DFT results

HfMgK2S4 [P2/m, No. 10] was studied in r2SCAN meta-GGA, where its electrons per atom (filled shells, K 3p) equals 6.0, its band centre from the valence band top (filled shells, K 3p) equals -13.25 eV, its electrons per atom (filled shells, Hf 5d) equals 2.5, its electrons per atom (filled shells, S 3p) equals 5.1 and its band centre from the valence band top (filled shells, S 3p) equals -1.85 eV.
Within r²SCAN+U, CsFePO4·6H2O [P1, No. 1] is found to have a magnetisation of 0.18 T.